First-principles data

ωB97M-V//ωB97X-D3(BJ) gives gaseous GaCl2(PH3) (name: dichloro(phosphine)gallium) a gallium 4s content of the orbital containing the added electron in the fragmented negative ion of 43 %, a chlorine 3p content of the orbital containing the added electron in the fragmented negative ion of 38 %, a gallium 4p content of the orbital containing the added electron in the fragmented negative ion of 14 % and an RMS radius of the excess-electron orbital in the fragmented anion of 2.1 angstrom.